Simulation summary

| compound | theory | spin moment of O [μB] |
|---|---|---|
| tetragonal KO2 | r²SCAN+rVV10 | 0.33 |